* amorphous InGaZnO4 generated with a cooling rate of 3 K/ps, O atom (bonded to 2 Ga and 1 Zn; 2.92 Å from the defect) at an O vacancy holding one H (charge -1; as H on metal; the missing O was bonded to 1 Ga and 2 Zn; nearest metals Ga at 1.8 Å, Zn at 2.0 Å, Zn at 2.7 Å, Ga at 3.0 Å and Ga at 3.3 Å): DFT-r2SCAN (remark: not checked against measurements; a learned potential made the glass; metals trap two of the electrons, and in HSE06 such forms are almost never as stable as charge +1; includes a lasting rearrangement of the glass; without the cell's charged background, about 0.2 eV higher per unit of positive charge; with the core hole its sign may differ) initial-state O 1s binding-energy shift (relative to its element's mean in the defect-free film) -0.07 eV, initial-state O 1s binding-energy shift (relative to the same atom without the defect) -0.46 eV